Calculated properties

In5AlP4As2 (P3m1) (+1.6% (0001) biaxial strain) was studied in GGA-PBEsol, where its lowest optical phonon frequency at Γ (imaginary shown as negative) equals 31.78 cm^-1. RhNiCd2 (P4/mmm) was studied in GGA-PBEsol, where its incompressibility equals 150 GPa. Within PET-MAD-S 1.6 (machine-learned potential), iridium triantimonide (Im-3) (-2.4% (111) biaxial strain) is found to have a directionally averaged lattice thermal conductivity κ_L at 300 K of 14.87 W m-1 K-1, a phonon thermal conductivity κ_ph in the plane normal to c at 300 K of 14.80 W m-1 K-1, a lattice thermal conductivity κ_L along c at 300 K of 15.02 W m-1 K-1 and a directionally averaged lattice thermal conductivity at 300 K without isotope scattering of 14.99 W m-1 K-1. Experimentally, unstrained IrSb3 (skutterudite, Im-3) has a thermal conductivity of 9 W/(m K) (300 K) and a thermal conductivity of 20 W/(m K) (polycrystal, 298 K, hot-pressed). Within PET-MAD-S 1.6 (machine-learned potential), MgPt2Zn2Ga2 (R-3m) is found to have a lowest optical phonon frequency at Γ (imaginary shown as negative) of 51.70 cm^-1.